Computed values

[r2SCAN] Mn3FeN (space group Pm-3m): largest atomic magnetic moment = 3.02 Bohr magnetons, magnetization = 0.00 T, modulus of the electron spin polarization P(E_F) = 0.0 %, magnetic energy difference ΔE = E_other − E_FM (lowest-energy other order) = -37.3 meV per magnetic atom
[r²SCAN+U] BaTiF5 (space group Imma): largest atomic magnetic moment = 0.70 Bohr magnetons, magnetization = 0.00 T, magnetic energy difference ΔE = E_other − E_FM (lowest-energy other order) = -2 meV per magnetic atom
[PBE] KCuMn2S3 (space group Fmmm): largest atomic magnetic moment = 3.36 Bohr magnetons, magnetization = 0.00 T, magnetic energy difference ΔE = E_other − E_FM (lowest-energy other order) = -586 meV per magnetic atom
[PBE] Mn3Fe3Si2 (space group Im-3m): largest atomic magnetic moment = 1.94 Bohr magnetons, magnetization = 1.46 T, modulus of the electron spin polarization P(E_F) = 26 %, magnetic energy difference ΔE = E_other − E_FM (lowest-energy other order) = 81 meV per magnetic atom
[PBE] Fe2O (space group Pn-3m): largest atomic magnetic moment = 2.66 Bohr magnetons, magnetization = 1.79 T, modulus of the electron spin polarization P(E_F) = 74 %, magnetic energy difference ΔE = E_other − E_FM (lowest-energy other order) = 133.1 meV per magnetic atom
[r²SCAN+rVV10] Eu(OH)Cl (space group P3m1): largest atomic magnetic moment = 6.71 Bohr magnetons, magnetization = 1.18 T, magnetic energy difference ΔE = E_other − E_FM (lowest-energy other order) = 3 meV per magnetic atom
[r2SCAN] LaMn3V4O12 (space group Im-3): largest atomic magnetic moment = 3.61 Bohr magnetons, magnetization = 1.13 T, modulus of the electron spin polarization P(E_F) = 100 %
[r2SCAN] GdMg3N3 (space group P63/mmc): largest atomic magnetic moment = 6.91 Bohr magnetons, magnetization = 0.87 T, magnetic energy difference ΔE = E_other − E_FM (lowest-energy other order) = 0.0 meV per magnetic atom
[r2SCAN] LaFe4Si12 (space group Im-3) (remark: the magnetic order is undecided): largest atomic magnetic moment = 0.45 Bohr magnetons, magnetization = 0.00 T, modulus of the electron spin polarization P(E_F) = 0.0 %, magnetic energy difference ΔE = E_other − E_FM (lowest-energy other order) = -3 meV per magnetic atom
[r²SCAN+U] KMnBr3 (space group Pnma) (remark: the magnetic order is undecided): largest atomic magnetic moment = 4.52 Bohr magnetons, magnetization = 0.00 T, magnetic energy difference ΔE = E_other − E_FM (lowest-energy other order) = 0.0 meV per magnetic atom
[PBE] spinel Co2FeS4: largest atomic magnetic moment = 2.03 Bohr magnetons, magnetization = 0.00 T, modulus of the electron spin polarization P(E_F) = 0.0 %, magnetic energy difference ΔE = E_other − E_FM (lowest-energy other order) = -80 meV per magnetic atom
[r²SCAN+U] ZnCrF4 (space group P21/c) (remark: the magnetic order is undecided): largest atomic magnetic moment = 3.10 Bohr magnetons, magnetization = 0.64 T, magnetic energy difference ΔE = E_other − E_FM (lowest-energy other order) = 0.0 meV per magnetic atom